## 2H-MoTe2:V (P63/mmc, 12.5% Mo-site substitution, [V] = 1.6×10²¹ cm⁻³), bulk layered crystal, periodic array of neutral dopants, at the undoped r2SCAN+rVV10 lattice, no spin-orbit coupling
r2SCAN on r2SCAN+rVV10 geometries results
remark: not checked against measurements
energy shift of the top of the valence band on doping, with the cores of the host atoms lined up: 0.152 eV
spectral weight retained by the valence band edge: 79 %
proportion of the VBM wavefunction residing on V: 16 %
valence band edge spin splitting (minority minus majority): 0.212 eV
doping-induced conduction band edge shift (aligned at the host cores): 0.055 eV
conduction-band-edge spectral weight after doping: 93 %

## TiO2 in the rutile structure with 4 P in place of Ti and 1 vacant Ti site for every 16 formula units, lowest arrangement found, stress-free, space group P1, the ideal rutile cell's axes a ≤ b
DFT-PBEsol results
remark: not checked against measurements; the rutile cell can't hold a distortion that may lower it; the cell is polar, so this may be a frozen ferroelectric's response; undoped rutile TiO2 comes out much too soft; includes local shifts around the defects
formal-charge ionic polarization: 25.7 μC cm⁻²

## α-Al2O3 (surface orientation (1-102), no adsorbates), ordered monolayer of the sulfonic acid C8H18O3S (R-SO3H → RSO3* + H*, R = octyl, H* on a surface anion), 2.74 molecules per nm², 2 per cell
rev-vdW-DF2 results
remark: this kind of calculation missed its lab check; such tilts were far too large
average chain tilt angle with respect to the surface normal: 61 degrees

## freestanding anatase (I41/amd) TiO2 (101) slab with 6 cation layers, 2×1 cell, bare, doped with 2 In for Ti and 1 O vacancy per 39 Å² cell, dopants in the middle layers
one-shot HSE06 on r2SCAN+rVV10 orbitals and geometries results
remark: not checked against measurements; the k-mesh can miss a band edge
mean IE of the two faces: 8.41 eV

## near-interface Ga vacancy in a pseudomorphic Al0.25Ga0.75N/GaN(0001) heterostructure, 1.6 Å into the GaN from interface 2, the N face, (000-1), of GaN against Al0.25Ga0.75N, at a site bonded to 4 N, Fermi level at the VBM of GaN, against α-Ga
HISS results
remark: one site in one model; the defect moves or rebonds away from this site; a hybrid's energy for a metal is a doubtful reference; not checked against measurements
formation energy, charge state +4: 4.39 eV
formation energy, charge state +3: 4.86 eV
formation energy, charge state +2: 6.49 eV

## rock-salt MgO, Ga–Ga complex (Ga_Mg–Ga_Mg), charge +1, spin 1/2, about C2v symmetry, nucleus: O with 5 Mg at 2.08 to 2.12 Å and 1 Ga at 2.16 Å, 2.16 Å from the atom with the most spin, mean of 2 alike
DD-PBE0 on HSE06 geometries results
remark: this charge is never the stable one
¹⁷O isotropic hyperfine coupling constant: -128 MHz
A_dip(¹⁷O) (A∥ = A_iso + 2A_dip): -11.2 MHz
oxygen-17 quadrupole coupling constant (QCC): -1.18 MHz
site spin magnetisation (Voronoi-cell integration): 0.078 electrons

## W_i in amorphous W36Si14N50, relaxed from the largest voids, mean over sites
RPBE on r2SCAN geometries results
remark: not checked against measurements; a learned potential made the glass; an estimate, as the glass settled further at some sites
dissolution energy relative to bulk W: 0.94 eV

## NbSi2 in P6222, free-standing 0.48 nm diameter [0001] nanowire, 8 atoms per repeat, as Nb3Si5
DFT-r2SCAN results
remark: not checked against measurements; partly reconstructed from the ideal cut
formation energy per atom relative to the bulk compound at 0 K (chemical potential of excess atoms taken from niobium metal): 1.534 eV/atom
E_excess/A_nominal at 0 K (surplus atoms vs. metallic Nb): 2.00 J m⁻²